Simulation summary

When CdI2-type magnesium iodide is calculated with r2SCAN+rVV10, the root-mean-square displacement of Mg along one axis at 298 K is 0.143 Å and the root-mean-square displacement of I along one axis at 298 K is 0.131 Å.
We ran r2SCAN+rVV10 on trigonal Rb2LuScS4 in P-3m1 and found that its root-mean-square displacement of Rb along one axis at 298 K is 0.115 Å, its root-mean-square displacement of Lu along one axis at 298 K is 0.080 Å, its root-mean-square displacement of Sc along one axis at 298 K is 0.088 Å and its root-mean-square displacement of S along one axis at 298 K is 0.086 Å.
We ran DFT-r2SCAN on Nb2CP MAX phase and found that its root-mean-square displacement of Nb along one axis at 298 K is 0.053 Å, its root-mean-square displacement of C along one axis at 298 K is 0.063 Å and its root-mean-square displacement of P along one axis at 298 K is 0.057 Å.
We ran DFT-r2SCAN on hexagonal strontia in P63/mmc and found that its root-mean-square displacement of Sr along one axis at 298 K is 0.077 Å and its root-mean-square displacement of O along one axis at 298 K is 0.088 Å.
We ran r2SCAN+U on GaSnMoO6 in P42nm and found that its root-mean-square displacement of Ga along one axis at 298 K is 0.062 Å, its root-mean-square displacement of Sn along one axis at 298 K is 0.055 Å, its root-mean-square displacement of Mo along one axis at 298 K is 0.052 Å and its root-mean-square displacement of O along one axis at 298 K is 0.070 Å.
We ran DFT-r2SCAN on CCTO (CCTO) and found that its root-mean-square displacement of Ca along one axis at 298 K is 0.085 Å, its root-mean-square displacement of Cu along one axis at 298 K is 0.068 Å, its root-mean-square displacement of Ti along one axis at 298 K is 0.070 Å and its root-mean-square displacement of O along one axis at 298 K is 0.070 Å.
We ran r2SCAN+U on orthorhombic Bi2NiO6 in Pnnm and found that its root-mean-square displacement of Bi along one axis at 298 K is 0.063 Å, its root-mean-square displacement of Ni along one axis at 298 K is 0.071 Å and its root-mean-square displacement of O along one axis at 298 K is 0.085 Å.
When trigonal MnSnTeO6 in P-31c is calculated with r2SCAN+U, the root-mean-square displacement of Mn along one axis at 298 K is 0.084 Å, the root-mean-square displacement of Sn along one axis at 298 K is 0.067 Å, the root-mean-square displacement of Te along one axis at 298 K is 0.059 Å and the root-mean-square displacement of O along one axis at 298 K is 0.079 Å.
When HfGeS in P4/nmm is calculated with DFT-r2SCAN, the root-mean-square displacement of Hf along one axis at 298 K is 0.061 Å, the root-mean-square displacement of Ge along one axis at 298 K is 0.064 Å and the root-mean-square displacement of S along one axis at 298 K is 0.067 Å.
We ran r2SCAN+rVV10 on MgZn2Te3 in Cc and found that its root-mean-square displacement of Mg along one axis at 298 K is 0.133 Å, its root-mean-square displacement of Zn along one axis at 298 K is 0.131 Å and its root-mean-square displacement of Te along one axis at 298 K is 0.115 Å.
When BaRh(PO4)2 in C2/m is calculated with DFT-r2SCAN, the root-mean-square displacement of Ba along one axis at 298 K is 0.105 Å, the root-mean-square displacement of Rh along one axis at 298 K is 0.064 Å, the root-mean-square displacement of P along one axis at 298 K is 0.070 Å and the root-mean-square displacement of O along one axis at 298 K is 0.098 Å.
When orthorhombic LiMn4O8 in P212121 is calculated with r2SCAN+U, the root-mean-square displacement of Li along one axis at 298 K is 0.101 Å, the root-mean-square displacement of Mn along one axis at 298 K is 0.061 Å and the root-mean-square displacement of O along one axis at 298 K is 0.071 Å.
When monoclinic Y2IrO6 in P21/c is calculated with DFT-r2SCAN, the root-mean-square displacement of Y along one axis at 298 K is 0.082 Å, the root-mean-square displacement of Ir along one axis at 298 K is 0.070 Å and the root-mean-square displacement of O along one axis at 298 K is 0.091 Å.
When PrPS4 in I41/acd is calculated with DFT-r2SCAN, the root-mean-square displacement of Pr along one axis at 298 K is 0.101 Å, the root-mean-square displacement of P along one axis at 298 K is 0.098 Å and the root-mean-square displacement of S along one axis at 298 K is 0.115 Å.
We ran r2SCAN+U on tetragonal Gd2Mo2O7 in I41/a and found that its root-mean-square displacement of Gd along one axis at 298 K is 0.082 Å, its root-mean-square displacement of Mo along one axis at 298 K is 0.055 Å and its root-mean-square displacement of O along one axis at 298 K is 0.078 Å.
We ran DFT-r2SCAN on monazite-type strontium selenate and found that its root-mean-square displacement of Sr along one axis at 298 K is 0.095 Å, its root-mean-square displacement of Se along one axis at 298 K is 0.084 Å and its root-mean-square displacement of O along one axis at 298 K is 0.121 Å.
When rhombohedral MnHf(SO4)3 in R3c is calculated with r2SCAN+U, the root-mean-square displacement of Mn along one axis at 298 K is 0.101 Å, the root-mean-square displacement of Hf along one axis at 298 K is 0.077 Å, the root-mean-square displacement of S along one axis at 298 K is 0.095 Å and the root-mean-square displacement of O along one axis at 298 K is 0.151 Å.
We ran DFT-r2SCAN on monoclinic AuAsO4 in C2/c and found that its root-mean-square displacement of Au along one axis at 298 K is 0.095 Å, its root-mean-square displacement of As along one axis at 298 K is 0.093 Å and its root-mean-square displacement of O along one axis at 298 K is 0.121 Å.
We ran r2SCAN+U on tetragonal Ba2HfVO6 in I4/mmm and found that its root-mean-square displacement of Ba along one axis at 298 K is 0.071 Å, its root-mean-square displacement of Hf along one axis at 298 K is 0.055 Å, its root-mean-square displacement of V along one axis at 298 K is 0.059 Å and its root-mean-square displacement of O along one axis at 298 K is 0.078 Å.
When tetragonal La2Ag2O2SeS in P4mm is calculated with DFT-r2SCAN, the root-mean-square displacement of Ag along one axis at 298 K is 0.151 Å, the root-mean-square displacement of La along one axis at 298 K is 0.078 Å, the root-mean-square displacement of O along one axis at 298 K is 0.086 Å, the root-mean-square displacement of Se along one axis at 298 K is 0.098 Å and the root-mean-square displacement of S along one axis at 298 K is 0.102 Å.
We ran DFT-r2SCAN on orthorhombic ScPtSi in Pnma and found that its root-mean-square displacement of Sc along one axis at 298 K is 0.075 Å, its root-mean-square displacement of Pt along one axis at 298 K is 0.069 Å and its root-mean-square displacement of Si along one axis at 298 K is 0.075 Å.
We ran DFT-r2SCAN on tetragonal Al2WO6 in P42/mnm and found that its root-mean-square displacement of Al along one axis at 298 K is 0.060 Å, its root-mean-square displacement of W along one axis at 298 K is 0.049 Å and its root-mean-square displacement of O along one axis at 298 K is 0.063 Å.
When tetragonal Al2SnTe in I-42d is calculated with r2SCAN+rVV10, the root-mean-square displacement of Al along one axis at 298 K is 0.118 Å, the root-mean-square displacement of Sn along one axis at 298 K is 0.112 Å and the root-mean-square displacement of Te along one axis at 298 K is 0.106 Å.
We ran DFT-r2SCAN on LaFeN2 in P3121 and found that its root-mean-square displacement of La along one axis at 298 K is 0.073 Å, its root-mean-square displacement of Fe along one axis at 298 K is 0.064 Å and its root-mean-square displacement of N along one axis at 298 K is 0.086 Å.
When monoclinic GdTa3O9 in C2/m is calculated with DFT-r2SCAN, the root-mean-square displacement of Gd along one axis at 298 K is 0.069 Å, the root-mean-square displacement of Ta along one axis at 298 K is 0.055 Å and the root-mean-square displacement of O along one axis at 298 K is 0.076 Å.
When tetragonal Mg2HgZnSe4 in I-42m is calculated with r2SCAN+rVV10, the root-mean-square displacement of Mg along one axis at 298 K is 0.127 Å, the root-mean-square displacement of Hg along one axis at 298 K is 0.160 Å, the root-mean-square displacement of Zn along one axis at 298 K is 0.127 Å and the root-mean-square displacement of Se along one axis at 298 K is 0.117 Å.
We ran DFT-r2SCAN on LaZnPO in R-3m and found that its root-mean-square displacement of La along one axis at 298 K is 0.070 Å, its root-mean-square displacement of Zn along one axis at 298 K is 0.094 Å, its root-mean-square displacement of P along one axis at 298 K is 0.078 Å and its root-mean-square displacement of O along one axis at 298 K is 0.085 Å.
We ran DFT-r2SCAN on CaCO3 in P321 and found that its root-mean-square displacement of Ca along one axis at 298 K is 0.102 Å, its root-mean-square displacement of C along one axis at 298 K is 0.101 Å and its root-mean-square displacement of O along one axis at 298 K is 0.137 Å.
We ran r2SCAN+U on tetragonal CeMn(AsO4)2 in I-4m2 and found that its root-mean-square displacement of Ce along one axis at 298 K is 0.069 Å, its root-mean-square displacement of Mn along one axis at 298 K is 0.098 Å, its root-mean-square displacement of As along one axis at 298 K is 0.074 Å and its root-mean-square displacement of O along one axis at 298 K is 0.107 Å.
When trigonal Ag3O in P-31m is calculated with DFT-r2SCAN, the root-mean-square displacement of Ag along one axis at 298 K is 0.105 Å and the root-mean-square displacement of O along one axis at 298 K is 0.108 Å.
We ran DFT-r2SCAN on ZnSi64 in P-43m and found that its root-mean-square displacement of Zn along one axis at 298 K is 0.100 Å and its root-mean-square displacement of Si along one axis at 298 K is 0.077 Å.
When tetragonal Sr3ZnON2 in P4/mmm is calculated with DFT-r2SCAN, the root-mean-square displacement of Sr along one axis at 298 K is 0.083 Å, the root-mean-square displacement of Zn along one axis at 298 K is 0.087 Å, the root-mean-square displacement of O along one axis at 298 K is 0.102 Å and the root-mean-square displacement of N along one axis at 298 K is 0.092 Å.